{"formula": "the Σ53 (720)[001] symmetric tilt grain boundary in fcc Rh", "xc": "PBEsol + Landauer transport", "remark": "the same calculation in r2SCAN missed its lab check", "resistance–area product (RA) [fΩ m²]": 0.469, "mean electron reflection probability [%]": 52.4, "Landauer conductance per unit area [×10¹⁵ S/m²]": 1.118}
{"formula": "Σ31 (7-32)[11-2] symmetric tilt grain boundary in fcc Cu", "xc": "PBEsol + Landauer transport", "remark": "the same calculation in r2SCAN missed its lab check; a lower structure may exist", "resistance–area product (RA) [fΩ m²]": 0.0933, "mean electron reflection probability [%]": 9.62, "Landauer conductance per unit area [×10¹⁵ S/m²]": 1.031}
{"formula": "the Σ77 (645)[11-2] symmetric tilt grain boundary in CsCl-type RuAl", "xc": "LAK + Landauer transport", "remark": "the same calculation in r2SCAN missed its lab check on pure metals' clean boundaries", "resistance–area product (RA) [fΩ m²]": 1.31, "mean electron reflection probability [%]": 64.5, "Landauer conductance per unit area [×10¹⁵ S/m²]": 0.4920}
{"formula": "asymmetric 70.5° tilt grain boundary about [110], (0 0 1)/(-2 2 1) in bcc Mo", "xc": "PBEsol + Landauer transport", "remark": "the same calculation in r2SCAN missed its lab check; a form of nearly equal energy has another resistance", "resistance–area product (RA) [fΩ m²]": 0.848, "average reflection probability R for electrons incident from the (0 0 1) grain [%]": 52.4, "average reflection probability R for electrons incident from the (-2 2 1) grain [%]": 50.7, "Landauer conductance per unit area [×10¹⁵ S/m²]": 0.6078}
{"formula": "fcc Ir(111) / Si-terminated fluorite CoSi2(111) junction", "case": "listed from the bottom up, matched at 13:7 surface cells, strained by up to 0.7%, each crystal's close-packed rows turned from the last one's by 5°", "xc": "LAK + Landauer transport", "remark": "the same calculation in r2SCAN missed its lab check on sharp joins of pure metals; an idealized interface", "resistance–area product (RA) [fΩ m²]": 1.50, "mean reflection coefficient for electrons arriving from the bottom Ir layer [%]": 77.1, "R̄ for electrons incident from the upper CoSi2 [%]": 48.8, "Landauer conductance per unit area [×10¹⁵ S/m²]": 0.4191}
{"formula": "Ti-terminated rock-salt TiN(111) / bcc Mo(110) junction", "case": "listed from the bottom up, matched at 9:10 surface cells, strained by up to 0.7%, close-packed rows parallel", "xc": "PBEsol + Landauer transport", "remark": "the same calculation in r2SCAN missed its lab check on sharp joins of pure metals; an idealized interface", "resistance–area product (RA) [fΩ m²]": 1.43, "average electron backscattering probability at the interface for incidence from the lower TiN [%]": 65.9, "mean reflection coefficient for electrons arriving from the top Mo layer [%]": 62.3, "Landauer conductance per unit area [×10¹⁵ S/m²]": 0.4499}
{"formula": "Al-terminated θ-CuAl2(110) / 3 atomic planes of Ta-terminated rock-salt TaN(111) / Al-terminated θ-CuAl2(110) junction", "case": "listed from the bottom up, matched at 3:7:3 surface cells, strained by up to 2.1%, each crystal's close-packed rows turned from the last one's by 17° then 17°", "xc": "r2SCAN + Landauer transport", "remark": "this method missed its lab check on sharp joins of pure metals; an idealized interface; a layer is distorted or partly rebuilt; may not be converged", "resistance–area product (RA) [fΩ m²]": 2.17, "mean electron reflection probability [%]": 66.0, "Landauer conductance per unit area [×10¹⁵ S/m²]": 0.3040}
{"formula": "(11-26)[1-100] symmetric tilt grain boundary of hcp Ru", "xc": "LAK + Landauer transport", "remark": "the same calculation in r2SCAN missed its lab check", "resistance–area product (RA) [fΩ m²]": 0.575, "mean electron reflection probability [%]": 50.4, "Landauer conductance per unit area [×10¹⁵ S/m²]": 0.8765}
{"formula": "Σ3 (112)[1-10] symmetric tilt grain boundary (coherent twin) in bcc W", "xc": "PBEsol + Landauer transport", "remark": "the same calculation in r2SCAN missed its lab check", "resistance–area product (RA) [fΩ m²]": 0.960, "mean electron reflection probability [%]": 46.9, "Landauer conductance per unit area [×10¹⁵ S/m²]": 0.4887}
{"formula": "Σ57 (445)[1-10] symmetric tilt grain boundary in CsCl-type IrAl", "xc": "PBEsol + Landauer transport", "remark": "the same calculation in r2SCAN missed its lab check on pure metals' clean boundaries; may not be converged", "resistance–area product (RA) [fΩ m²]": 7.15, "mean electron reflection probability [%]": 70.0, "Landauer conductance per unit area [×10¹⁵ S/m²]": 0.09785}
{"formula": "the Σ9 (552)/(-1-12)[1-10] asymmetric tilt grain boundary in fcc Ir", "xc": "PBEsol + SOC + Landauer transport", "remark": "the same calculation in r2SCAN missed its lab check", "resistance–area product (RA) [fΩ m²]": 0.637, "average reflection probability R for electrons incident from the (552) grain [%]": 54.6, "average reflection probability R for electrons incident from the (-1-12) grain [%]": 54.9, "Landauer conductance per unit area [×10¹⁵ S/m²]": 0.8589}
{"formula": "(10-11)[1-210] symmetric tilt grain boundary of hcp Zr", "xc": "r2SCAN + Landauer transport", "remark": "this method missed its lab check", "resistance–area product (RA) [fΩ m²]": 2.57, "mean electron reflection probability [%]": 56.8, "Landauer conductance per unit area [×10¹⁵ S/m²]": 0.2207}
{"formula": "asymmetric 48.9° grain boundary (1 -4 0)/(-10 -2 7) (Σ51) in CsCl-type ScAl", "xc": "PBEsol + Landauer transport", "remark": "the same calculation in r2SCAN missed its lab check on pure metals' clean boundaries; a lower structure may exist; may depend on the cell's size", "resistance–area product (RA) [fΩ m²]": 4.07, "average reflection probability R for electrons incident from the (1 -4 0) grain [%]": 60.5, "average reflection probability R for electrons incident from the (-10 -2 7) grain [%]": 61.0, "Landauer conductance per unit area [×10¹⁵ S/m²]": 0.1492}
{"formula": "a fault with a vector of about [0.44 -0.38 0.5], which began as the Ni-rich antiphase boundary on (2 1 0) with displacement vector 1/2[1 -1 1] in CsCl-type NiAl", "xc": "LAK + Landauer transport", "remark": "the same calculation in r2SCAN missed its lab check on pure metals' clean boundaries; it slid to another displacement vector as it relaxed", "resistance–area product (RA) [fΩ m²]": 0.398, "mean electron reflection probability [%]": 28.7, "Landauer conductance per unit area [×10¹⁵ S/m²]": 0.7220}
{"formula": "Σ19 (331)[1-10] symmetric tilt grain boundary in rock-salt TiN", "xc": "LDA + Landauer transport", "remark": "the same calculation in r2SCAN missed its lab check on pure metals' clean boundaries; its magnetic state is unsure", "resistance–area product (RA) [fΩ m²]": 0.919, "mean electron reflection probability [%]": 54.1, "Landauer conductance per unit area [×10¹⁵ S/m²]": 0.5886}
{"formula": "the Σ3 (111)[1-10] symmetric tilt grain boundary (coherent twin) in fcc Al", "xc": "LAK + Landauer transport", "remark": "the same calculation in r2SCAN missed its lab check", "resistance–area product (RA) [fΩ m²]": 0.134, "mean electron reflection probability [%]": 15.5, "Landauer conductance per unit area [×10¹⁵ S/m²]": 1.159}
{"formula": "the fcc Ir(111) / δ-Ni2Si(010) junction", "case": "listed from the bottom up, matched at 11:2 surface cells, strained by up to 2%, each crystal's close-packed rows turned from the last one's by 1°", "xc": "PBEsol + Landauer transport", "remark": "the same calculation in r2SCAN missed its lab check on sharp joins of pure metals; an idealized interface", "resistance–area product (RA) [fΩ m²]": 1.15, "mean reflection coefficient for electrons arriving from the bottom Ir layer [%]": 75.9, "R̄ for electrons incident from the upper Ni2Si [%]": 30.3, "Landauer conductance per unit area [×10¹⁵ S/m²]": 0.4629}
{"formula": "(201) boundary between twin-related grains of MnP-type NiSi", "xc": "LAK + Landauer transport", "remark": "the same calculation in r2SCAN missed its lab check on pure metals' clean boundaries", "resistance–area product (RA) [fΩ m²]": 1.25, "mean electron reflection probability [%]": 44.4, "Landauer conductance per unit area [×10¹⁵ S/m²]": 0.3564}
{"formula": "CsCl-type RuAl(110) / L12 Al3Sc(111) junction", "case": "listed from the bottom up, matched at 12:5 surface cells, strained by up to 1.6%, each crystal's close-packed rows turned from the last one's by 19°", "xc": "r2SCAN + Landauer transport", "remark": "this method missed its lab check on sharp joins of pure metals; an idealized interface; it has moments that may be an artifact", "resistance–area product (RA) [fΩ m²]": 2.01, "average electron backscattering probability at the interface for incidence from the lower RuAl [%]": 77.7, "R̄ for electrons incident from the upper Al3Sc [%]": 44.1, "Landauer conductance per unit area [×10¹⁵ S/m²]": 0.3028}
{"formula": "Σ13 (320) twin boundary in B20 CoSi", "xc": "LDA + Landauer transport", "remark": "the same calculation in r2SCAN missed its lab check on pure metals' clean boundaries; sensitive to the cell, as the crystal has few channels; its magnetic state is unsure", "resistance–area product (RA) [fΩ m²]": 45.2, "mean electron reflection probability [%]": 78.0, "Landauer conductance per unit area [×10¹⁵ S/m²]": 0.01727}
{"formula": "hcp Ru(0001) / C11b WSi2(110) junction", "case": "listed from the bottom up, matched at 3:1 surface cells, strained by up to 2%, close-packed rows parallel", "xc": "PBEsol + Landauer transport", "remark": "the same calculation in r2SCAN missed its lab check on sharp joins of pure metals; an idealized interface; sensitive to the cell, as the crystal has few channels", "resistance–area product (RA) [fΩ m²]": 13.0, "mean reflection coefficient for electrons arriving from the bottom Ru layer [%]": 96.5, "R̄ for electrons incident from the upper WSi2 [%]": 58.8, "Landauer conductance per unit area [×10¹⁵ S/m²]": 0.05954}
{"formula": "the fcc Ir(111) / 6 atomic planes of rock-salt TiN(001) / fcc Ir(111) junction", "case": "listed from the bottom up, matched at 16:11:16 surface cells, strained by up to 2.4%, each crystal's close-packed rows turned from the last one's by 4° then 4°, the two leads twinned", "xc": "r2SCAN + Landauer transport", "remark": "this method missed its lab check on sharp joins of pure metals; an idealized interface", "resistance–area product (RA) [fΩ m²]": 6.82, "mean electron reflection probability [%]": 92.8, "Landauer conductance per unit area [×10¹⁵ S/m²]": 0.1362}
{"formula": "L12 Al3Sc(111) / about 5 Å of melt-quenched TiN / L12 Al3Sc(111) junction", "case": "the lowest in energy of 3 small samples, listed from the bottom up, close-packed rows parallel, the two leads aligned", "xc": "r2SCAN + Landauer transport", "remark": "this method missed its lab check on sharp joins of pure metals; a learned potential made the glass; the film has reacted with the leads", "resistance–area product (RA) [fΩ m²]": 4.72, "mean electron reflection probability [%]": 71.8, "Landauer conductance per unit area [×10¹⁵ S/m²]": 0.1521}
{"formula": "the bcc Mo(110) / one sheet of graphene / fcc Cu(111) junction", "case": "listed from the bottom up, matched at 7:9:9 surface cells, strained by up to 2.4%, each crystal's close-packed rows turned from the last one's by 6° then 0°, taking the sheet's zigzag rows", "xc": "r2SCAN + Landauer transport", "remark": "this method missed its lab check on sharp joins of pure metals; an idealized interface", "resistance–area product (RA) [fΩ m²]": 3.67, "mean reflection coefficient for electrons arriving from the bottom Mo layer [%]": 81.3, "mean reflection coefficient for electrons arriving from the top Cu layer [%]": 80.4, "Landauer conductance per unit area [×10¹⁵ S/m²]": 0.2205}